DFT results

Crystal; Case; Method; Remark; Result
one Hf atom filling a single Mo vacancy 1.1 Å beneath the Si-terminated (112) facet of tetragonal-phase MoSi2; -; rev-vdW-DF2; this method missed its lab check on pure metals; "formation energy of substitutional Hf on the Mo site (referenced to the elemental solids) 0.38 eV; segregation energy relative to the equivalent site 5.0 Å below the surface (negative if this site is favored) -0.69 eV"
Sc in place of one Al atom in the top plane of the Al/Sc-terminated Al3Sc(111) surface; -; RPBE on rescaled rev-vdW-DF2 geometries; the same calculation in rev-vdW-DF2 missed its lab check on pure metals; "formation energy of substitutional Sc on the Al site (referenced to the elemental solids) 0.29 eV; segregation energy relative to the equivalent site 4.9 Å below the surface (negative if this site is favored) -0.46 eV"
S substituting for one Si atom at a depth of 1.4 Å in Si-terminated NiSi2(111); -; BEEF-vdW on rescaled rev-vdW-DF2 geometries; "the same calculation in rev-vdW-DF2 missed its lab check on pure metals; metastable, as the impurity lies lower away from the site"; "substitution energy ΔE_sub (S reservoir: H2S gas minus H2, Si reservoir: solid Si) 1.47 eV; segregation energy relative to the equivalent site 4.6 Å below the surface (negative if this site is favored) 0.16 eV"
one As atom filling a single Si vacancy 5.1 Å beneath the Si/Ti-terminated (0001) facet of Ti5Si3; -; BEEF-vdW on rescaled rev-vdW-DF2 geometries; the same calculation in rev-vdW-DF2 missed its lab check on pure metals; As-on-Si defect formation energy E_f (chemical potentials: gas-phase AsH3 − 3/2 H2 for As, elemental solid for Si) -1.01 eV
As_Rh in RhAl(110) (Al/Rh-terminated, site depth 2.3 Å); -; r2SCAN+rVV10 on rescaled rev-vdW-DF2 geometries; "the same calculation in rev-vdW-DF2 missed its lab check on pure metals; metastable, as a structure with a displaced host atom lies lower"; "As-on-Rh defect formation energy E_f (chemical potentials: gas-phase AsH3 − 3/2 H2 for As, elemental solid for Rh) 2.75 eV; segregation energy relative to the equivalent site 4.3 Å below the surface (negative if this site is favored) -0.88 eV"
Ti in place of one Ni atom 4.0 Å below the Ni/Si-terminated NiSi(111) surface; axes b < a < c; r2SCAN+rVV10 on rescaled rev-vdW-DF2 geometries; the same calculation in rev-vdW-DF2 missed its lab check on pure metals; Ti-for-Ni substitutional energy E_subst (reference states: pure solid Ti, pure ferromagnetic solid Ni) 1.28 eV
As in place of one W atom in the top plane of the W(110) surface; -; r2SCAN+rVV10 on rescaled rev-vdW-DF2 geometries; the same calculation in rev-vdW-DF2 missed its lab check on pure metals; "As-on-W defect formation energy E_f (chemical potentials: gas-phase AsH3 − 3/2 H2 for As, elemental solid for W) -1.95 eV; segregation energy relative to the equivalent site 4.4 Å below the surface (negative if this site is favored) -3.13 eV"
C substituting for one Mo atom in the first layer of the Mo(111) surface; relaxed C position: off-site; r2SCAN+rVV10 on rescaled rev-vdW-DF2 geometries; the same calculation in rev-vdW-DF2 missed its lab check on pure metals; "E_sub (C from CH4(g) − 2 H2(g), Mo to Mo(s)) 1.75 eV; segregation energy relative to the equivalent site 5.2 Å below the surface (negative if this site is favored) -2.55 eV"
Pt substituting for one Si atom 4.2 Å beneath the Ru/Si-terminated (110) surface of CsCl-type RuSi; -; RPBE on rescaled rev-vdW-DF2 geometries; the same calculation in rev-vdW-DF2 missed its lab check on pure metals; formation energy of substitutional Pt on the Si site (referenced to the elemental solids) 2.50 eV
O in place of one Al atom 4.2 Å below the Al/Ru-terminated RuAl(110) surface; O relaxes off the site; r2SCAN+rVV10 on rescaled rev-vdW-DF2 geometries; "the same calculation in rev-vdW-DF2 missed its lab check on pure metals; the slab may have a lower magnetic state"; substitution energy ΔE_sub (O reservoir: H2O gas minus H2, Al reservoir: solid Al) 4.73 eV
O in place of one Nb atom 1.2 Å below the Si-terminated NbSi2(10-12) surface; O relaxes off the site; BEEF-vdW on rescaled rev-vdW-DF2 geometries; the same calculation in rev-vdW-DF2 missed its lab check on pure metals; "substitution energy ΔE_sub (O reservoir: H2O gas minus H2, Nb reservoir: solid Nb) 1.70 eV; segregation energy relative to the equivalent site 4.1 Å below the surface (negative if this site is favored) -2.69 eV"
In in place of one Rh atom 1.8 Å below the Rh(100) surface; -; rev-vdW-DF2; this method missed its lab check on pure metals; "In-on-Rh defect formation energy E_f (chemical potentials: gas-phase InH3 − 3/2 H2 for In, elemental solid for Rh) -2.27 eV; segregation energy relative to the equivalent site 3.7 Å below the surface (negative if this site is favored) -0.03 eV"
Sn in place of one Si atom 1.9 Å below the Co/Si-terminated CoSi2(110) surface; -; BEEF-vdW on rescaled rev-vdW-DF2 geometries; the same calculation in rev-vdW-DF2 missed its lab check on pure metals; "energy to substitute tin for silicon, with solid α-tin and solid silicon as reservoirs 1.62 eV; segregation energy relative to the equivalent site 3.8 Å below the surface (negative if this site is favored) -0.10 eV"
Si-terminated tetragonal WSi2(112) surface with one Si atom at 0.5 Å depth replaced by Sn; -; BEEF-vdW on rescaled rev-vdW-DF2 geometries; the same calculation in rev-vdW-DF2 missed its lab check on pure metals; "energy to substitute tin for silicon, with solid α-tin and solid silicon as reservoirs 0.22 eV; segregation energy relative to the equivalent site 4.4 Å below the surface (negative if this site is favored) -2.00 eV"
Ni in place of one Si atom 4.2 Å below the Si-terminated MnP-type RhSi(011) surface; axes b < a < c; rev-vdW-DF2; this method missed its lab check on pure metals; E_sub (Ni replacing Si, vs. solid Si and FM solid Ni) 2.67 eV
substitutional Ge impurity at a lattice site 4.1 Å beneath the (111) surface of Cu; -; RPBE on rescaled rev-vdW-DF2 geometries; the same calculation in rev-vdW-DF2 missed its lab check on pure metals; formation energy of substitutional Ge on the Cu site (referenced to the elemental solids) 0.03 eV
molybdenum in place of an tungsten atom in amorphous W39Si23N38; average over sites; RPBE on r2SCAN geometries; "not checked against measurements; a learned potential made the glass"; site-substitution energy against elemental bulk Mo and W -0.36 eV
Rh on W's site in amorphous W64B20N16; mean over sites; r2SCAN; "not checked against measurements; a learned potential made the glass"; site-substitution energy against elemental bulk Rh and W -0.25 eV
magnesium in place of an ruthenium atom in amorphous Ru37Ta37N26; average over sites; r2SCAN; "not checked against measurements; a learned potential made the glass; only 2 sites gave a value"; site-substitution energy against elemental bulk Mg and Ru 0.52 eV
Al in place of one Si atom in the top plane of the Si-terminated Mo3Si(110) surface; -; RPBE on rescaled rev-vdW-DF2 geometries; the same calculation in rev-vdW-DF2 missed its lab check on pure metals; "formation energy of substitutional Al on the Si site (referenced to the elemental solids) 0.63 eV; segregation energy relative to the equivalent site 3.2 Å below the surface (negative if this site is favored) 0.39 eV"
P in place of one Ti atom 1.0 Å below the Si-terminated C49-TiSi2(021) surface; axes a < c < b, P relaxes off the site; RPBE on rescaled rev-vdW-DF2 geometries; "the same calculation in rev-vdW-DF2 missed its lab check on pure metals; the real surface would probably be partly covered by its own adatoms; metastable, as the impurity lies lower away from the site"; P-on-Ti defect formation energy E_f (chemical potentials: gas-phase PH3 − 3/2 H2 for P, elemental solid for Ti) 2.67 eV
Ag in place of one Al atom in the top plane of the Al(111) surface; -; RPBE on rescaled rev-vdW-DF2 geometries; the same calculation in rev-vdW-DF2 missed its lab check on pure metals; "formation energy of substitutional Ag on the Al site (referenced to the elemental solids) -0.14 eV; segregation energy relative to the equivalent site 4.7 Å below the surface (negative if this site is favored) -0.31 eV"
aluminum in place of an nickel atom in amorphous Ni50Ta50; average over sites; r2SCAN; "not checked against measurements; a learned potential made the glass; only 2 sites gave a value"; site-substitution energy against elemental bulk Al and Ni -0.19 eV
W in place of one Al atom 5.4 Å below the Al-terminated Al3Ti(110) surface; -; BEEF-vdW on rescaled rev-vdW-DF2 geometries; the same calculation in rev-vdW-DF2 missed its lab check on pure metals; formation energy of substitutional W on the Al site (referenced to the elemental solids) 1.51 eV
one As atom filling a single Si vacancy in the uppermost plane of the Co/Si-terminated CoSi (100) facet; -; rev-vdW-DF2; "this method missed its lab check on pure metals; the clean slab may be magnetic"; As-on-Si defect formation energy E_f (chemical potentials: gas-phase AsH3 − 3/2 H2 for As, elemental solid for Si) -0.91 eV
one Nb atom filling a single Al vacancy 4.4 Å beneath the Al/Ir-terminated (110) facet of IrAl; -; RPBE on rescaled rev-vdW-DF2 geometries; the same calculation in rev-vdW-DF2 missed its lab check on pure metals; formation energy of substitutional Nb on the Al site (referenced to the elemental solids) 1.54 eV
Ru substituting for one Si atom at a depth of 4.2 Å in Si-terminated TaSi2(10-12); -; BEEF-vdW on rescaled rev-vdW-DF2 geometries; the same calculation in rev-vdW-DF2 missed its lab check on pure metals; formation energy of substitutional Ru on the Si site (referenced to the elemental solids) 1.63 eV
Ru in place of one Si atom 2.7 Å below the Si-terminated IrSi(011) surface; axes b < a < c; RPBE on rescaled rev-vdW-DF2 geometries; "the same calculation in rev-vdW-DF2 missed its lab check on pure metals; a whole plane shifted sideways, so it may depend on the slab's size"; formation energy of substitutional Ru on the Si site (referenced to the elemental solids) 3.34 eV
iridium in place of an ruthenium atom in amorphous Ru70Ta30; average over sites; r2SCAN; "not checked against measurements; a learned potential made the glass"; site-substitution energy against elemental bulk Ir and Ru -0.44 eV
As in place of one Ru atom in the top plane of the Ru(10-10) surface; -; r2SCAN+rVV10 on rescaled rev-vdW-DF2 geometries; the same calculation in rev-vdW-DF2 missed its lab check on pure metals; "As-on-Ru defect formation energy E_f (chemical potentials: gas-phase AsH3 − 3/2 H2 for As, elemental solid for Ru) -2.62 eV; segregation energy relative to the equivalent site 4.6 Å below the surface (negative if this site is favored) -2.86 eV"
Zn substituting for one Ir atom in the first layer of the Ir(111) surface; -; RPBE on rescaled rev-vdW-DF2 geometries; the same calculation in rev-vdW-DF2 missed its lab check on pure metals; "formation energy of substitutional Zn on the Ir site (referenced to the elemental solids) -0.71 eV; segregation energy relative to the equivalent site 4.4 Å below the surface (negative if this site is favored) -0.86 eV"
gold in place of an tantalum atom in amorphous Ta75Si25; average over sites; r2SCAN; "not checked against measurements; a learned potential made the glass"; site-substitution energy against elemental bulk Au and Ta 0.47 eV